| formula | case | theory | remark | ionization potential [eV] |
|---|---|---|---|---|
| CuITe2 | sheet | PBE+D3(BJ) | - | 5.1 |
| AsO8PSb2 | sheet | r²SCAN+D4 | doubtful | 6.8 |